First-principles data

## FeCoNi2B2 (Fmm2, no. 42)
GGA-PBE results
cell parameter a: 4.210 Å
cell length b: 7.193 Å
lattice constant c: 7.048 Å
mass density: 7.899 g cm⁻³
avg. NN distance rNN: 2.132 Å

## Hf2S3Se (P3m1, no. 156), biaxially strained by +3% in the (0001) plane
PBE+D3(BJ) results
cell parameter a: 3.741 Å
lattice constant c: 11.51 Å
mass density: 6.335 g cm⁻³
avg. NN distance rNN: 2.585 Å
minimum distance from S to its nearest neighbors: 2.556 Å
maximum distance from S to its first-shell neighbors: 2.571 Å